F diffusion along the Σ19 (116)[1-10] symmetric tilt grain boundary in bcc W by r2SCAN meta-GGA (remark: this method missed its lab check) -> segregation energy from its most stable site in bulk W (negative if bound) -3.92 eV